Calculated properties

Calculations on a fluorine interstitial (F_i) in MgGaF5 [#20] (growth conditions giving the lowest defect formation energy) with r²SCAN with HSE06 band edges yield a formation energy at the VBM for charge state +1 of 1.06 eV, a formation energy at the VBM for charge state 0 of 2.81 eV and a formation energy at the VBM for charge state -1 of 6.00 eV.